DFT results

Ba2TaSnO6 (space group Fm-3m) by MACE-MPA-0 (machine-learned potential) (remark: doubtful: the cell and its end members may not have kept one structure) -> enthalpy of mixing ΔH_mix from the Pm-3m end members BaSnO3 and BaTaO3 -31.63 meV atom⁻¹